DFT results

Task: estimate the DD-PBE0 on r²SCAN geometries result for an Au atom dissolved interstitially in amorphous HfSiO₄ (+3 charge state, Fermi level at the middle of the gap, averaged over supercells using the most stable site in each) (remark: not checked against measurements; a learned potential made the glass).
Answer: incorporation energy relative to an isolated Au atom 2.38 eV

Task: estimate the DD-r²SCAN result for a complex of a Cu-for-Zn substitution and a N-for-O substitution (Cu(Zn)–N(O)) in wurtzite ZnO (energetically preferred configuration in each charge state) (remark: not checked against measurements).
Answer: charge-state -1 relaxation volume, Fermi level pinned to the valence band edge 0.4 Å^3, relaxation volume in charge state -1 with the Fermi level at the conduction band minimum -2.1 Å^3, change in formation energy per unit tensile biaxial strain in the (001) plane for charge state -1 with the Fermi level at the valence band maximum -20 meV/% and ∂E_form/∂ε for [100] uniaxial loading with free lateral relaxation, tensile strain positive, charge -1, Fermi energy at the VBM -5 meV/%

Q: What does harmonic transition-state theory on RPBE//rev-vdW-DF2 give for the reaction RhCl3* → RhCl2* + Cl* on Si-terminated MnP-type RhSi(011) (axes b < a < c) precovered with 7.6 Cl per nm² (supercell area of 1.58 nm²) (remark: the layer rearranges into a higher form than its reference, and a lower one may exist; an adsorbed state may be short-lived; may be too fast, as any rise to the separated fragments isn't counted; the reactant is unbound in this method, so this means little)?
A: The base-10 logarithm of the forward reaction rate constant in s⁻¹ at 200 °C is 10.1, the base-10 logarithm of the forward reaction rate constant in s⁻¹ at 300 °C is 10.5 and the base-10 logarithm of the forward reaction rate constant in s⁻¹ at 400 °C is 10.9.

Q: What does r²SCAN give for a complex of a Si-for-La substitution and an O interstitial (Si(La)–Oᵢ) in hexagonal La₂O₃ (P3̄m1) (charge -1, on the O site with 4 La at 2.37 to 2.45 Å, atom: Si with 4 O at 1.63 to 1.68 Å, part of the defect)?
A: The Si Bader charge q (ground state) is 3.16 e.